Computed values

At the PET-OMat-S+D3(BJ) (machine-learned potential) level, As substituting for S (site 3 of 3) in SnSSe (P3m1) (1 in 12) shows a ΔE_sub of 1.57 eV. At the r²SCAN+rVV10 level, the CrSi6Ta2(001) surface (C222) (12.9 Å film) (remark: doubtful: it includes the strain energy of another functional's geometry) shows an E_surf of 2.56 J/m2.